When the Σ5 (310)[001] symmetric tilt coincidence-site-lattice boundary in CsCl-type IrAl with S occupying the Al site (Al substitutional site, 0.3 Å off the boundary plane, 1 solute/0.85 nm²) is calculated with r2SCAN (remark: not checked against measurements; the solute relaxes over 1 Å off that site), the E_seg vs. substitutional solute in bulk IrAl (E_seg < 0: segregation favored) is -1.72 eV.